DFT results

U3Pt4 (R-3, #148)
functional: DFT-r2SCAN
net spin moment: 1.1 μ_B/atom

MnGeF6 (R-3, #148)
functional: r2SCAN+U
net spin moment: 0.0 μ_B/atom

CaPu(PO4)2 (C2/m, #12)
functional: DFT-r2SCAN
net spin moment: 0.3 μ_B/atom

Li3CuF7 (Cm, #8)
functional: DFT-r2SCAN
net spin moment: 0.0 μ_B/atom

Y2Co5Si4 (Fmmm)
functional: DFT-r2SCAN
net spin moment: 0.0 μ_B/atom

Rb3La2PuO6 (C2/m, #12)
functional: DFT-r2SCAN
net spin moment: 0.0 μ_B/atom

Ca2GaIrO6 (C2/m, #12)
functional: DFT-r2SCAN
net spin moment: 0.0 μ_B/atom

Na2InUCl8 (P2/m, #10)
functional: r2SCAN+U
net spin moment: 0.2 μ_B/atom

La2TiPt4Ge3 (P-4m2)
functional: DFT-r2SCAN
net spin moment: 0.0 μ_B/atom

MnOAt2 (C2/m, #12)
functional: r2SCAN+U+rVV10
net spin moment: 1.0 μ_B/atom

CsFeAsF6 (C2, #5)
functional: r2SCAN+U
net spin moment: 0.4 μ_B/atom

Y4IrTe2Se (P2/m, #10)
functional: r2SCAN+rVV10
net spin moment: 0.0 μ_B/atom

Eu3SbBr3 (Pm-3m, #221)
functional: r2SCAN+rVV10
net spin moment: 3.0 μ_B/atom

LiCa2IrO6 (P2_1/c, #14)
functional: DFT-r2SCAN
net spin moment: 0.2 μ_B/atom

SrFe3O(PO4)3 (P21/m)
functional: r2SCAN+U
net spin moment: 0.2 μ_B/atom

MgFe2(PO4)2(OH)2·8H2O (P-1, #2)
functional: r2SCAN+U
net spin moment: 0.0 μ_B/atom

Cu5PdCl12 (P-1)
functional: r2SCAN+rVV10
net spin moment: 0.0 μ_B/atom

Hf2FePt (P4/mmm, #123)
functional: DFT-r2SCAN
net spin moment: 0.3 μ_B/atom

BaGd2NiO5 (Immm)
functional: r2SCAN+U
net spin moment: 0.0 μ_B/atom

WMnIr2 (P4/mmm, #123)
functional: DFT-r2SCAN
net spin moment: 0.4 μ_B/atom

Ba2LaMnTe5 (Cmc2_1, #36)
functional: r2SCAN+rVV10
net spin moment: 0.0 μ_B/atom

La7VO7Se5 (Cmcm, #63)
functional: DFT-r2SCAN
net spin moment: 0.1 μ_B/atom

K2FeNp3O12 (C2/m, #12)
functional: DFT-r2SCAN
net spin moment: 0.4 μ_B/atom

ZrCo4Ge2 (P4_2/mnm, #136)
functional: DFT-r2SCAN
net spin moment: 0.9 μ_B/atom